Simulation summary

Task: estimate the PBEsol ΔSCF on r2SCAN+rVV10 geometries result for a C atom (in C7H9MgO3; bonded to H, 2 C and Mg) of the adsorbed product of the step O-Mg(EtCp)* + O3 → O-Mg(EtCpO3)* (earlier: Mg(EtCp)2 binds at O-H and loses EtCp as EtCpH) on α-cristobalite SiO2(101) with 4.9 single silanols per nm² (coverage 0.61 per nm²) (remark: its lab check passed, but had no case like this; the product may have lower forms).
Answer: binding energy E$_b$ of the carbon 1s level with respect to the vacuum level of the surface without adsorbates (calibrated to one measured line) 288.87 eV

Q: What does PBEsol ΔSCF on r2SCAN+rVV10 geometries give for a C atom (in C6H17HfN3; bonded to 3 H and N; 4.6 Å above the adsorbate-free surface's top heavy atom; one of 3 alike) of reacted Hf(NMe2)4 (split into C6H17HfN3 (on N and Si), H (on N) and C2H6N (on Si)) on bare (10$\bar{1}$0)-oriented β-Si$_3$N$_4$ surface (surface concentration Γ = 0.76 nm⁻²) (remark: its lab check passed, but had no case like this; other products may be lower)?
A: The binding energy E$_b$ of the carbon 1s level with respect to the vacuum level of the surface without adsorbates (calibrated to one measured line) is 292.33 eV.

Q: What does PBEsol ΔSCF on r2SCAN+rVV10 geometries give for a C atom (in C2H5S; bonded to 3 H and C) of reacted EtSH (split into C2H5S (on Zr) and H (on O)) on ZrO$_2$(001) (monoclinic, clean surface) (surface concentration Γ = 0.93 nm⁻²) (remark: its lab check passed, but had no case like this; the surface is metastable, as it has a lower form; other products may be lower)?
A: The binding energy E$_b$ of the carbon 1s level with respect to the vacuum level of the surface without adsorbates (calibrated to one measured line) is 289.94 eV.

Task: estimate the r2SCAN ΔSCF on r2SCAN+rVV10 geometries result for a C atom (in C4H10AlO; bonded to 3 H and Al) of the adsorbed product of the step O-H* + AlMe2(OiPr) → O-AlMe(OiPr)* + CH4 on hydroxylated ($\bar{1}$11) surface of monoclinic HfO$_2$ (2.3 terminal OH/nm², 2.3 bridging OH/nm², 2.3 H$_2$O/nm²) (surface concentration Γ = 0.76 nm⁻²) (remark: its lab check passed, but had no case like this; the product may have lower forms).
Answer: binding energy E$_b$ of the carbon 1s level with respect to the vacuum level of the surface without adsorbates (calibrated to one measured line) 288.63 eV